Calculated properties

gas-phase reaction AsH2Br → AsH + HBr / transition-state theory on CCSD(T)//ωB97M-V (remark: not checked against measurements; the products need a change of spin) / log10 k_uni (s⁻¹) in the high-pressure limit at 200 °C: -12.3 / log10 k_uni (s⁻¹) in the high-pressure limit at 300 °C: -7.7 / log10 k_uni (s⁻¹) in the high-pressure limit at 400 °C: -4.4